Computed values

DFT (r2SCAN) predicts that B4 Mo1 Sc2 (Imm2, No. 44) has an average volume per atom of 11 Å^3/atom.